Simulation summary

[SevenNet-0 (machine-learned potential)] ordered Ge0.25Si0.75 (space group No. 63): enthalpy of formation = -0.01 eV/atom